{"formula": "CaH2F4", "sg": "Fddd", "xc": "HSE", "a [angstrom]": 5.576, "lattice parameter b [angstrom]": 10.12, "c [angstrom]": 10.73, "mass density [g/cc]": 2.590, "⟨dNN⟩ [angstrom]": 1.310, "experiment": "CaH2F4 (phase not stated): density 2.613 g/cm³"}
{"formula": "tetragonal Pt3LaB", "sg": "P4mm", "xc": "HSE", "remark": "without LO-TO splitting", "ω_max(Γ) [cm⁻¹]": 559}
{"formula": "SnZnSSe", "sg": "R3m", "xc": "DFT-LDA", "lowest ω_opt(Γ) (< 0 if imaginary) [cm⁻¹]": 27.44}
{"formula": "Sn3Te4", "sg": "C2/m", "case": "at 4.5 GPa", "xc": "r²SCAN", "atomic volume [Å3/atom]": 30.3}